B3LYP-D4/C-PCM with no outer waters run on [CuF4(H2O)2]− in water, octahedral, triplet finished: shortest Cu–F bond length = 1.889 Å, greatest distance from Cu to a bonded F atom = 1.907 Å, Cu–OH2 bond length = 2.094 Å